Compound  Symmetry  Case  Functional  Remark  Result
tetragonal Ac₃O₄I  P4/mmm  neutral iodine monovacancy, 32-atom simulation cell  HSE06 hybrid DFT  -  theoretical HOMO-LUMO energy gap ΔE_HL 0.000 eV
monoclinic cobalt copper chromium oxide CoCuCr₂O₈  C2/m  -  DFT (PBEsol)  -  average bond length from Cu to its 6 closest atoms 2.081 angstrom; average bond length from Co to its 6 closest atoms 1.870 angstrom
CsNa2H3  Immm  (100) surface, 8.2 Å film  HSE06 hybrid DFT  -  film thickness (nucleus to nucleus) 6.516 angstrom; shortest nearest-neighbor distance 2.179 angstrom
InAlPAs  R3m  -  r2SCAN meta-GGA  -  theoretical widest gap in the density of states around E_F 1.247 eV; theoretical HOMO-LUMO energy gap ΔE_HL 1.247 eV
tetragonal Zr-Pd compound ZrPd₂  I4/mmm  neutral carbon interstitial, 27-atom simulation cell  r2SCAN meta-GGA  -  DOS within ~0.4 eV of E_F 0.464 states/eV per atom
monoclinic Bi₂Sb₂STe₅  P2/m  -  r²SCAN+D3(BJ)  -  conduction-band effective mass 0.12 mₑ
La-Pt-Pd compound La₂PtPd  -  (11-20) film, roughly 8 Å in thickness, a {110} face of the cubic parent, outermost lanthanum substituted with gadolinium  HSEsol  -  net magnetization 1.86 Bohr magnetons per atom
orthorhombic palladium nickel platinum silicide PdNiPtSi₂  Pmc2₁  -  DFT (PBEsol)  -  DOS within ~0.4 eV of E_F 0.186 states/eV per atom; G_H 49.05 GPa; Young's modulus E in the Hill approximation 136.2 GPa; largest normal-mode wavenumber at the simulation cell's Brillouin-zone center 431.0 cm^-1; ΔH_mix relative to PdNi₂Si₂ (P4/mbm) and PdPt₂Si₂ (P4/mbm) 20.23 meV/atom; Poisson's ratio (Hill) 0.388
tetragonal W-Ir-Zn compound W₂Ir₃Zn  P4/mmm  neutral iridium monovacancy (next to 4 Ir, 4 W and 4 Zn), 24 atoms per supercell, pure elements as reference  optPBE-vdW  doubtful: it includes the strain energy of another functional's geometry  ΔE_f 1.95 eV
La-Y-Al compound LaY₄Al₂  -  (11-20) film, ~8 Å thick, indexed on the ordered crystal's axes, outermost Al replaced by In  HSE12  -  work function Φ 3.45 eV
tetragonal Sc₄CSe₂S  I4̄m2  -  DFT (PBEsol)  -  DOS within ~0.4 eV of E_F 0.372 states/eV per atom; largest normal-mode wavenumber at the simulation cell's Brillouin-zone center 533.2 cm^-1
monoclinic HfGeN₂O  Cm  antimony-on-nitrogen substitution (next to 2 Ge and 1 Hf), substitution level 1/14  HISS  doubtful: the cell isn't fully relaxed  theoretical widest gap in the density of states around E_F 3.186 eV; theoretical HOMO-LUMO energy gap ΔE_HL 3.186 eV